DFT results

Q: What does r2SCAN+U+rVV10 give for the (101) surface of Rb2CoCl4 [Pnma] (ending in 2 Cl over Rb)?
A: The local magnetic moment of the topmost Co atoms is 2.56 Bohr magnetons.

Q: What does HSE give for the Li-Fe pair (LiGa–FeGa) in β-gallium sesquioxide [C2/m, No. 12]?
A: The (+/2+) level relative to the valence band maximum is 0.42 eV, the (+/2+) level's depth below the conduction band minimum is 3.76 eV, the (0/+) level relative to the valence band maximum is 1.09 eV, the (0/+) level's depth below the conduction band minimum is 3.09 eV, the (-/0) level relative to the valence band maximum is 1.31 eV and the (-/0) level's depth below the conduction band minimum is 2.88 eV.

Q: What does r2SCAN with HSE06 band edges give for a F substitutional on S (FS) in 4H-zinc monosulfide [P63mc, No. 186] (Wyckoff 2b, x = 1/3, y = 2/3, z = 0.44, at the chemical potential limit most favourable to the defect)?
A: The defect formation energy at the valence band maximum (q = +1) is -0.70 eV and the defect formation energy at the valence band maximum (q = -1) is 4.42 eV.

Q: What does HSE give for a (100)-oriented surface of stannous metaphosphate (SnP2O6) [P21/c, No. 14] (top layer Sn, then O, from the bulk band edges)?
A: The conduction band minimum below the vacuum level is 1.59 eV.

Q: What does r²SCAN give for a (210)-oriented surface of cubic barium zirconium oxide [Pm-3m, No. 221] (top layer BaO, then ZrO2, from the bulk band edges)?
A: The conduction band minimum below the vacuum level is 0.80 eV.

Q: What does r2SCAN with HSE06 band edges give for Ni on Al's site in AlN [Fm-3m] (in the growth that favours it most)?
A: The defect formation energy at the valence band maximum (q = +1) is 1.02 eV, the defect formation energy at the valence band maximum (q = 0) is 2.34 eV, the defect formation energy at the valence band maximum (q = -1) is 3.88 eV, the defect formation energy at the valence band maximum (q = -2) is 8.49 eV and the defect formation energy at the valence band maximum (q = -3) is 14.05 eV.

Task: estimate the r2SCAN with HSE06 band edges result for interstitial O in Sr2Hf3O8 [C2/m].
Answer: (+/2+) level relative to the valence band maximum 0.56 eV, (+/2+) level's depth below the conduction band minimum 5.39 eV, (0/+) level relative to the valence band maximum 0.91 eV, (0/+) level's depth below the conduction band minimum 5.04 eV, (-/0) level relative to the valence band maximum 2.63 eV and (-/0) level's depth below the conduction band minimum 3.32 eV

Q: What does r2SCAN+rVV10 give for the (101) surface of Sr3SnS4 [I4/mmm] (ending in half a plane of SnS over SrS, from the bulk band edges)?
A: The valence band maximum below the vacuum level is 4.24 eV.

Task: estimate the r²SCAN result for a (111)-oriented surface of type-II clathrate germanium [Fd-3m, No. 227] (top layer 6 Ge, then 3 Ge).
Answer: filled surface-state position with respect to the VB maximum 0.25 eV, energy of the lowest unoccupied surface state below the CBM 0.20 eV and half the trace of the surface stress tensor (tensile positive) -0.2 N/m

Q: What does r²SCAN give for a neutral vacant B site (VB) in BC3ClCsF9 [P213, No. 198] (B-rich regime)?
A: The energy of formation with atoms fixed at their unrelaxed positions is 7.75 eV and the change in total magnetization is 1 Bohr magnetons.

Q: What does r2SCAN+rVV10 give for a neutral Mg vacancy in MgZnSe2 [R3m] (Mg-rich)?
A: The change in total magnetization is 0.0 Bohr magnetons.

Q: What does r2SCAN with HSE06 band edges give for a N-on-Ga antisite (NGa) in ordered Sc0.125Ga0.875N [Cm, No. 8] (4b (0.34 0.25 0.17), allowed μ_i giving the lowest defect E_form) (remark: further charges may be stable)?
A: The defect formation energy at mid-gap is 7.97 eV.